Computed values

Formula, Symmetry, System, Method, Remark, Result
rhodium silicide, No. 62, "vacancy-mediated migration of Pt, on Si's site, paired with a vacancy of Si, axes b < a < c", optB86b-vdW on r2SCAN geometries, the same calculation in r2SCAN missed its lab check; an upper bound, E_a for diffusion at constant c_v 0.19 eV
"amorphous mixed oxide of indium, gallium and zinc in the atomic proportions 1:3:2", -, "Zn atom (bonded to 4 O; 3.70 Å from the defect) at an O vacancy holding two H (charge 0; as two H on metals; the missing O was bonded to 2 Ga and 2 Zn; nearest metals Zn at 1.9 Å, Ga at 2.0 Å, Ga at 2.1 Å, Zn at 2.4 Å and Zn at 3.4 Å)", r2SCAN, not checked against measurements; a learned potential made the glass; with the core hole its sign may differ, "Zn 1s binding energy shift without final-state effects, relative to the Zn average in the defect-free film -0.08 eV; Zn 1s binding energy shift without final-state effects, relative to the same atom in the absence of the defect -0.12 eV"
antipolar orthorhombic Pbca ZrO2 with an uncompensated oxygen-vacancy concentration of 1.56% of O sites, -, "clamped to the polar phase's (001) plane at 0% biaxial strain, in its own lowest orientation, Zr32O63 cell", r2SCAN+rVV10, not checked against measurements, ΔE relative to the polar Pca2_1 film -14.8 meV per formula unit
P on C's site near the interface of SiO2 on 4H-SiC(11-20), -, 2.1 Å into the 4H-SiC from interface 1, r2SCAN, one site in one model; the same calculation in HSE06 missed its lab check, "ε(+1/0) − E_VBM, 4H-SiC 0.86 eV; ε(0/-1) − E_VBM, 4H-SiC 1.94 eV"
zinc-blende boron nitride, -, "C incorporated on the N sublattice, net spin 0 μB at charge +1 and 1 μB at charge 0", DD-r2SCAN, such values missed their lab check, photoluminescence linewidth at 0 K for recombination of a conduction-band electron with the defect in charge state +1 0.78 eV
the aqueous cleavage of the Si-O bond of SiF3-OAl(OH)3⁻ (a cluster model of a silicate of Al) by HF with H3O⁺, -, "3 further explicit waters, etchant at 1 mol/L, its parts already together, associative path", r2SCAN-D4/SMD//B3LYP-D4, "this method missed its lab check; the metal has fewer neighbors than in many solids, so may react far more easily than its film; the metal may hold too few waters; forms with a further bridge, which can be much lower, were left out", Gibbs free energy barrier at 25 °C (largest rise from the reactants or any preceding minimum) 41.3 kJ/mol; log10 of the reaction rate per bond in 1/s from the Eyring equation at 25 °C with the preassociated etchant complex at 1 M 5.6
unsupported 8-cation-layer Hf0.5Zr0.5O2 (001) slab cleaved from the tetragonal P42/nmc phase, -, "indexed on a 3.6 × 3.6 × 5.2 Å cell, Hf and Zr in alternate planes, with 2 H2O taken up on each face per 26 Å² cell", one-shot HSE06 on r2SCAN+rVV10 orbitals and geometries, the same calculation in r2SCAN+rVV10 missed its lab check; it may have no barrier to the lower form; only metastable, "surface energy σ (mean of both faces, relative to the crystal and free H2O at 0 K) 0.12 J/m2; reaction energy per H2O taken up by the bare film (negative if exothermic) -0.941 eV"
the reaction CH3OH* → CH2OH* + H* on Ir(111) precovered with 3.1 acac per nm², -, "1.61 nm² cell, acac: acetylacetonate", rev-vdW-DF2, this method missed its lab check on clean surfaces' barriers; the layer has a lower arrangement that the search missed; the search may have missed a lower arrangement of the layer, activation energy from the adsorbed reactant 1.35 eV; saddle-point energy with respect to the gaseous reactant 0.91 eV
"amorphous mixed oxide of indium, gallium and zinc in the atomic proportions 2:1:3", -, "O atom (bonded to 2 Ga and 2 Zn; 3.98 Å from the defect) at an O vacancy holding one H (charge +1; as H on metal; the missing O was bonded to 1 In, 1 Ga and 1 Zn; nearest metals Zn at 1.9 Å, In at 2.2 Å, In at 3.0 Å, Zn at 3.1 Å and Zn at 3.1 Å)", r2SCAN, "not checked against measurements; a learned potential made the glass; includes a lasting rearrangement of the glass; without the cell's charged background, about 0.2 eV higher per unit of positive charge; with the core hole its sign may differ", "O 1s binding energy shift without final-state effects, relative to the O average in the defect-free film -0.18 eV; O 1s binding energy shift without final-state effects, relative to the same atom in the absence of the defect 0.34 eV"
amorphous-phase InGaZnO4, -, "O atom (bonded to 2 In and 1 Ga; 3.54 Å from the defect) at an O vacancy holding one H (charge -1; as H on metal; the missing O was bonded to 2 Ga and 1 Zn; nearest metals Ga at 1.4 Å, Zn at 1.9 Å, Ga at 2.3 Å, Ga at 3.0 Å and Zn at 3.4 Å)", LAK on r2SCAN geometries, "such values missed their lab check; a learned potential made the glass; it may ionize in a larger cell; metals trap two of the electrons, and in HSE06 such forms are almost never as stable as charge +1", ¹⁷O C_Q 4.22 MHz
MgZn3Se4, No. 215, "Sc incorporated on the Zn sublattice, an ordered alloy, with the pure elements as reservoirs", r2SCAN with HSE06 band edges, not checked against measurements, midgap formation energy -1.90 eV; ground-state defect charge for E_F − E_V = E_g/2 1 e
"β-Ga2O3, clean (010) surface", -, "ordered monolayer of the amine C8H19N (R-NH2 → RNH2*, R = octyl), 1.46 molecules per nm², 1 per cell", BEEF-vdW on rev-vdW-DF2 geometries, this kind of calculation missed its lab check; such changes were mostly too negative, "work function shift ΔΦ on coating (vacuum-level step, excluding band bending) -1.14 eV"